Calculated properties

r2SCAN+rVV10 gives Nb(NtBu)(NEt2)3 adsorbed on hydroxylated α-Al2O3(0001), with 15.3 bridging OH per nm² (coverage 0.73 per nm², intact) a surface preparation energy (distortion to the adsorption geometry) of 0.03 eV, an E(adsorbate in adsorbed geometry) − E(relaxed free adsorbate) of 0.16 eV, an interaction energy (E_int) of the distorted fragments, adsorbate and surface of -1.37 eV and a change in nonlocal dispersion energy on adsorption of -0.95 eV. r2SCAN+rVV10 predicts that O2/β-Si3N4(0001) with 6.0 F nm⁻² and 6.0 NH nm⁻² (coverage 0.67 per nm², intact) has a surface preparation energy (distortion to the adsorption geometry) of 0.00 eV, an E(adsorbate in adsorbed geometry) − E(relaxed free adsorbate) of 0.00 eV, an interaction energy (E_int) of the distorted fragments, adsorbate and surface of -0.17 eV, a change in nonlocal dispersion energy on adsorption of -0.10 eV, a change in zero-point energy upon adsorption of 0.02 eV and a highest-frequency harmonic mode of the adsorbate of 1620 cm^-1. r2SCAN+rVV10 predicts that SiMe3(OEt) adsorbed on TiN(111), with a full layer of NH in the places of the next N (coverage 1.08 per nm², intact) (remark: an idealized termination) has a surface preparation energy (distortion to the adsorption geometry) of 0.04 eV, an E(adsorbate in adsorbed geometry) − E(relaxed free adsorbate) of 0.02 eV, an interaction energy (E_int) of the distorted fragments, adsorbate and surface of -0.66 eV and a change in nonlocal dispersion energy on adsorption of -0.46 eV. r2SCAN+rVV10 gives AlMe2(OiPr) adsorbed on amorphous SiO2 with 4.1 Si-CH3 per nm² (coverage 0.69 per nm², intact) (remark: one small patch, and a learned potential made the glass) a surface preparation energy (distortion to the adsorption geometry) of 2.77 eV, an E(adsorbate in adsorbed geometry) − E(relaxed free adsorbate) of 0.91 eV, an interaction energy (E_int) of the distorted fragments, adsorbate and surface of -5.04 eV and a change in nonlocal dispersion energy on adsorption of -0.74 eV. r2SCAN+rVV10 predicts that CF adsorbed on the clean Cu(111) surface (coverage 1.14 per nm², intact) has a surface preparation energy (distortion to the adsorption geometry) of 0.07 eV, an E(adsorbate in adsorbed geometry) − E(relaxed free adsorbate) of 0.03 eV, an interaction energy (E_int) of the distorted fragments, adsorbate and surface of -3.63 eV, a change in nonlocal dispersion energy on adsorption of -0.16 eV, a change in zero-point energy upon adsorption of 0.08 eV and a highest-frequency harmonic mode of the adsorbate of 1181 cm^-1. r2SCAN+rVV10 gives MeNH2 adsorbed on amorphous HfO2 with 6.7 OH per nm² (coverage 0.84 per nm², intact) (remark: one small patch, and a learned potential made the glass) a surface preparation energy (distortion to the adsorption geometry) of 0.22 eV, an E(adsorbate in adsorbed geometry) − E(relaxed free adsorbate) of 0.01 eV, an interaction energy (E_int) of the distorted fragments, adsorbate and surface of -1.49 eV and a change in nonlocal dispersion energy on adsorption of -0.30 eV. r2SCAN+rVV10 predicts that MeOH adsorbed on bare amorphous InGaZnO4 (coverage 0.86 per nm², intact) (remark: one small patch, and a learned potential made the glass) has a surface preparation energy (distortion to the adsorption geometry) of 0.28 eV, an E(adsorbate in adsorbed geometry) − E(relaxed free adsorbate) of 0.09 eV, an interaction energy (E_int) of the distorted fragments, adsorbate and surface of -1.94 eV, a change in nonlocal dispersion energy on adsorption of -0.16 eV, a change in zero-point energy upon adsorption of 0.06 eV and a highest-frequency harmonic mode of the adsorbate of 3131 cm^-1. r2SCAN+rVV10 gives TaF5 adsorption on OH- and H-covered Si(100)-2×1, one OH and one H per dimer, all OH on the same side of the row (coverage 0.85 per nm², intact) a surface preparation energy (distortion to the adsorption geometry) of 0.27 eV, an E(adsorbate in adsorbed geometry) − E(relaxed free adsorbate) of 0.54 eV, an interaction energy (E_int) of the distorted fragments, adsorbate and surface of -2.33 eV, a change in nonlocal dispersion energy on adsorption of -0.29 eV, a change in zero-point energy upon adsorption of 0.01 eV and a highest-frequency harmonic mode of the adsorbate of 726 cm^-1. r2SCAN+rVV10 predicts that NO adsorbed on the clean Rh(111) surface (coverage 1.01 per nm², intact) has a surface preparation energy (distortion to the adsorption geometry) of 0.17 eV, an E(adsorbate in adsorbed geometry) − E(relaxed free adsorbate) of 0.14 eV, an interaction energy (E_int) of the distorted fragments, adsorbate and surface of -3.00 eV, a change in nonlocal dispersion energy on adsorption of -0.18 eV, a change in zero-point energy upon adsorption of 0.07 eV and a highest-frequency harmonic mode of the adsorbate of 1528 cm^-1. r2SCAN+rVV10 predicts that CO adsorbed on GaN(0001), with NH2 on three in four of the top Ga atoms and NH3 on the rest (coverage 0.95 per nm², intact) (remark: the slab has an unscreened polarization field) has a surface preparation energy (distortion to the adsorption geometry) of 0.00 eV, an E(adsorbate in adsorbed geometry) − E(relaxed free adsorbate) of 0.00 eV, an interaction energy (E_int) of the distorted fragments, adsorbate and surface of -0.14 eV, a change in nonlocal dispersion energy on adsorption of -0.08 eV, a change in zero-point energy upon adsorption of 0.02 eV and a highest-frequency harmonic mode of the adsorbate of 2180 cm^-1. r2SCAN+rVV10 predicts that hydroxylated wurtzite ZnO(10-10) with 3.0 terminal OH, 3.0 bridging OH and 3.0 H2O per nm², with MoCl5 adsorbed (coverage 0.75 per nm², intact) (remark: at best metastable, as a reacted form is lower in r2SCAN+rVV10; a bond of the surface opens) has a surface preparation energy (distortion to the adsorption geometry) of 4.17 eV, an E(adsorbate in adsorbed geometry) − E(relaxed free adsorbate) of 1.97 eV, an interaction energy (E_int) of the distorted fragments, adsorbate and surface of -9.04 eV, a change in nonlocal dispersion energy on adsorption of -0.59 eV, a change in zero-point energy upon adsorption of 0.02 eV and a highest-frequency harmonic mode of the adsorbate of 867 cm^-1. r2SCAN+rVV10 predicts that CHF3 adsorbed on fluorinated monoclinic ZrO2(-111), with 18.0 F per nm² (coverage 0.75 per nm², intact) (remark: the surface is metastable, as it has a lower form) has a surface preparation energy (distortion to the adsorption geometry) of 0.11 eV, an E(adsorbate in adsorbed geometry) − E(relaxed free adsorbate) of 0.05 eV, an interaction energy (E_int) of the distorted fragments, adsorbate and surface of -0.60 eV, a change in nonlocal dispersion energy on adsorption of -0.23 eV, a change in zero-point energy upon adsorption of 0.03 eV and a highest-frequency harmonic mode of the adsorbate of 3154 cm^-1.